formula & symmetry & case & theory & remark & result & expt. \\
\hline
Se2Cl & C2/m & - & rev-vdW-DF2 & - & Voigt–Reuss–Hill shear modulus 11.80 GPa; Young's modulus (Voigt–Reuss–Hill average) 30.21 GPa; VRH Poisson's ratio 0.281 & - \\
orthorhombic Al$_{4}$As$_{3}$Sb & I2$_{1}$2$_{1}$2$_{1}$ & - & r²SCAN+rVV10 & - & hole eff. mass (directional harmonic avg.) 0.251 m_e; median energy of optical transitions 4.548 eV & - \\
rhombohedral Fe$_{2}$OsB$_{3}$ & R32 & - & DFT (PBEsol) & - & atomic volume 8.8 Å3/atom & - \\
monoclinic Zr$_{4}$Cu$_{4}$Si$_{3}$Ge & Pm & - & WC & doubtful: it includes the strain energy of another functional's geometry & heat of formation -0.71 eV per atom & - \\
tetragonal Co$_{2}$PtNi$_{9}$ & P4/mmm & - & LDA (VWN) & - & average DOS within approximately ±0.4 eV of the Fermi level 1.432 states/eV per atom; spin polarisation near the Fermi level -59.68 %; maximum spin magnetic moment on a single atom 1.738 Bohr magnetons & - \\
monoclinic SrLaO$_{4}$ & C2/m & C2/m ordering, 64% unlike pairs & DFT (PBEsol) & - & average DOS within approximately ±0.4 eV of the Fermi level 0.894 states/eV per atom; configurational energy (Cm ordering taken as zero) -5.724 meV atom⁻¹ & - \\
Ti2NbSiGe5 & C2 & at a pressure of 2 GPa & HSE03 & - & calculated E$_{gap}$ 0.00 eV & - \\
tetragonal YHg$_{2}$Al$_{2}$ & I4/mmm & - & r²SCAN+SOC & - & average DOS within approximately ±0.2 eV of the Fermi level 0.220 states/eV per atom & - \\
chalcopyrite CuGaS2 & I-42d & +1.5% uniaxial strain along [100], other dimensions held & rSCAN & - & calculated E$_{gap}$ 1.17 eV & unstrained CuGaS2 (chalcopyrite, I-42d): band gap 2.43 eV (direct) \\
orthorhombic SrSn$_{3}$Ti$_{4}$O$_{12}$ & Amm2 & - & r2SCAN meta-GGA & doubtful & hole eff. mass (directional harmonic avg.) 0.875 m_e & - \\
tetragonal Rb$_{2}$VBr$_{5}$ & I4mm & under uniaxial strain of -1.6% in the [001] direction & r2SCAN meta-GGA & - & atomic volume 36.4 Å3/atom & - \\
orthorhombic Ir$_{5}$Ni & Cmmm & in the Ir$_{5}$Pt lattice & DFT (PBEsol) & - & average DOS within approximately ±0.2 eV of the Fermi level 1.339 states/eV per atom & - \\
orthorhombic Ca$_{4}$HgTe$_{4}$S & Immm & - & HSE06 hybrid DFT & - & mass density 4.971 g/cm^3; avg. NN distance r$_{NN}$ 2.998 Å; lattice parameter along the a axis 4.319 Å; lattice parameter b 6.372 Å; c lattice constant 21.93 Å; average distance from the Hg site to its 6 nearest neighbors 3.040 Å & - \\
hexagonal Sb2Te & P-3m1 & +3% shear strain between [11-20] and [1-100] & r2SCAN meta-GGA & - & average DOS within approximately ±0.2 eV of the Fermi level 0.078 states/eV per atom & - \\
tetragonal MgAg$_{2}$F$_{8}$ & I422 & - & HSE06 hybrid DFT & - & mass density 4.496 g/cm^3; avg. NN distance r$_{NN}$ 1.941 Å; lattice parameter along the a axis 5.401 Å; c lattice constant 9.926 Å; average distance from the Ag site to its 4 nearest neighbors 1.917 Å & - \\
orthorhombic Mn$_{3}$Cu & Pmmn & under uniaxial strain of -0.75% in the [001] direction & DFT (PBEsol) & doubtful & net spin moment 0.22 μB per atom & - \\